Simulation summary

Q: What does HSE06@PBE give for MgCdTe2 in P3m1 (-1.5% biaxial strain in the (0001) plane)?
A: The calculated smallest direct gap is 2.140 eV.

Task: estimate the vdW-DF2 result for PbSnHfZrO6 in F-43m (lattice fixed to that of PbSnHfTiO6).
Answer: mean electron mass 0.27 m_e

Q: What does PBEsol give for NiAs-type MnSe in P63/mmc (+3% biaxial strain in the (0001) plane)?
A: The largest spin moment on one atom is 4.107 μB.

Task: estimate the SCAN result for simple cubic Sb.
Answer: mean Fermi velocity 16.33 10⁵ m/s

Task: estimate the PBEsol result for RuNiGaAl in P4mm (biaxial ε∥ = -1%, (001) plane).
Answer: volume 12.5 Å³/atom

Task: estimate the PBEsol result for 4H-SiC in P63mc (+2.4% shear strain between [11-20] and [1-100]).
Answer: mean distance to the nearest neighbour 1.878 Å, shortest distance from C to its first shell of neighbours 1.877 Å and longest distance from C to its first shell of neighbours 1.896 Å

Q: What does PET-OMat-S (machine-learned potential) give for Hf2ZrNbO8 in Pmm2 (biaxial ε∥ = +0.8%, (001) plane)?
A: The volume is 11.4 Å³/atom.

Task: estimate the PBE result for Fe2CoNi in P2/m (biaxial ε∥ = -0.8%, (100) plane).
Answer: volume 11.3 Å³/atom